compound  system  theory  remark  result
α-cristobalite SiO2(101) surface with 4.9 single silanol groups per nm²  O atom (in C9H17HfN2O3; bonded to 2 O) of the adsorbed product of the step O-Hf(C5H5)(NMe2)2* + O3 → O-Hf(NMe2)2(C5H5O3)* (earlier: HfCp(NMe2)3 binds at O-H and loses NMe2 as HNMe2), coverage 0.61 per nm²  r²SCAN ΔSCF on r²SCAN+rVV10 geometries  not checked against measurements; the product may have lower forms; less sure, as electrons probably drifted into a level that the hole pulls down  core-level O 1s binding-energy shift (relative to O bonded to 2 O in gaseous O3) -7.35 eV; final-state (screening) part of the O 1s shift (relative to O bonded to 2 O in gaseous O3) -2.48 eV
amorphous InGaZnO4  O atom (of a hydroxyl; neighbours Ga at 1.92 Å (which has 4 O), In at 2.21 Å (6 O), Zn at 2.29 Å (5 O); H at 0.982 Å; 0.98 Å from the defect) at interstitial H (charge +1; as a hydroxyl; nearest metals Zn at 2.2 Å, Ga at 2.3 Å, In at 2.4 Å, In at 2.6 Å and Zn at 2.7 Å)  r²SCAN ΔSCF  a learned potential made the glass; without the cell's charged background, about 0.2 eV higher per unit of positive charge  ΔBE(O 1s) relative to the O mean in the defect-free film 1.94 eV
m-hafnium dioxide  P substituting for O (PO), charge -1, on the O site with 3 Hf at 2.04 to 2.14 Å, atom: O with 3 Hf at 2.07 to 2.16 Å and 1 O at 2.67 Å, 2.7 Å from the defect  r²SCAN ΔSCF  such values missed their lab check  O 1s core-level shift relative to the same site in the perfect crystal -0.65 eV; O 1s binding energy minus its site-averaged value in the defect-free lattice -0.90 eV; O 1s BE shift due to initial-state effects, relative to the same lattice site in the pristine bulk -0.44 eV; final-state contribution to the O 1s core-level shift relative to the same site in the perfect crystal -0.21 eV
Al-doped HfO2/SiO2 on Si(001)  mean line of the regular O atoms inside the amorphous HfO2 in a stack  HSE06 ΔSCF  one small model of the interface; includes this model's interface dipole  O 1s XPS chemical shift referenced to the mean line in the interior of the amorphous SiO2 above the channel -0.98 eV